Calculated properties

formula & case & theory & remark & result \\
\hline
H-covered Ge(001)-2×1 & reaction Ge2H6(g) + H* → GeH3* + GeH4(g) (exchange with a surface group; the molecule's Ge atom gives one of its own H atoms to the leaving group, and takes the surface's) at a surface Ge atom, 2.56 nm² cell & transition-state theory on ωB97M-V//r²SCAN+rVV10 with a CCSD(T) cluster correction & not checked against measurements & log10 of the rate of crossing the barrier in s⁻¹ (from the gas at 1 Torr, per free site, 300 °C) -8.7; log10 of the rate of crossing the barrier in s⁻¹ (from the gas at 1 Torr, per free site, 400 °C) -6.9; log10 of the rate of crossing the barrier in s⁻¹ (from the gas at 1 Torr, per free site, 500 °C) -5.6; log10 of the rate constant of crossing the barrier in s⁻¹ (from the adsorbed state, 300 °C) -1.8; log10 of the rate constant of crossing the barrier in s⁻¹ (from the adsorbed state, 400 °C) 0.5; log10 of the rate constant of crossing the barrier in s⁻¹ (from the adsorbed state, 500 °C) 2.3 \\
a-InGaZnO (In:Ga:Zn = 3:2:1) & In atom (with a share of the trapped electrons; neighbours O at 2.23, 2.23, 2.24 and 2.38 Å; nearest metal In at 2.81 Å; 4.25 Å from the defect) at interstitial H (charge -1; as a hydroxyl; nearest metals Zn at 2.3 Å, Ga at 2.5 Å, In at 2.7 Å, In at 2.7 Å and In at 2.7 Å) & DFT (r2SCAN) & a learned potential made the glass; it may ionize in a larger cell; metals trap two of the electrons, and in HSE06 such forms are almost never as stable as charge +1; includes a lasting rearrangement of the glass & gain of s electrons in the atom's sphere (relative to the same atom without the defect) 0.16 \\
the aqueous cleavage of the Si-Si bond of SiH2(OH)-SiH2PH2 (a cluster model of phosphorus-doped silicon) by HF2⁻ & 3 further explicit waters, etchant at 1 mol/L, associative path & r²SCAN-D4/SMD//B3LYP-D4 & this method missed its lab check; the change with temperature is unreliable & log10 of the Eyring rate per bond in s⁻¹ (80 °C, 1 mol/L of etchant) 1.6 \\
α-quartz O$_{2}$Si & vacant silicon site, total magnetic moment 1 μB for q = -1 and 0 μB for q = -2, metastable configuration at q = -2 & hybrid DFT (HSE06) & one charge is never the lowest (negative U) & mass-weighted displacement ΔQ between the charge states (-1/-2) 4.78 amu^½ Å; largest displacement of an atom between the charge states (-1/-2) 0.60 Å \\
gaseous Fe(OH) & name: hydroxoiron & r²SCAN-D4//ωB97X-D3(BJ) & not checked against measurements & anion vertical detachment energy 1.26 eV \\
intermediate in the aqueous cleavage of the Hf-N bond of Hf(OH)3-NHHf(OH)3 (a cluster model of the oxidised surface of a nitride of Hf) by HF & 3 further explicit waters, etchant at 1 mol/L, a path on which the metal first binds the new group; at this point: with the bond whole and a new group other than water on the metal & ωB97M-V/SMD//B3LYP-D4 & - & Hf-N Wiberg bond order (bond to the leaving group) 0.45; intrinsic atomic orbital charge on the central Hf 1.75 e; intrinsic atomic orbital charge on the leaving N -0.99 e; Hf-F Wiberg bond order (new bond) 0.65 \\
Mo(110) (clean surface) & reaction iPrOH → C3H7O* + H* (by C-H scission; iPrOH = isopropanol), 1.12 nm² supercell & optB88-vdW//r²SCAN+rVV10 & not checked against measurements & reaction energy (from the separated reactants to the adsorbed products, with the surface annealed) -1.52 eV \\
α-Al$_{2}$O$_{3}$ & nitrogen–nitrogen defect pair ($\mathrm{N_{O}}$–$\mathrm{N_{O}}$), energetically preferred configuration in each charge state & DFT (r2SCAN) & the supercell may bias an open shell's anisotropy; not checked against measurements & lowest principal value of the elastic dipole (positive if it expands the crystal) (charge +2, Fermi level at the valence band top) 5.2 eV; middle principal value of the elastic dipole (positive if it expands the crystal) (charge +2, Fermi level at the valence band top) 10.4 eV; highest principal value of the elastic dipole (positive if it expands the crystal) (charge +2, Fermi level at the valence band top) 23.5 eV \\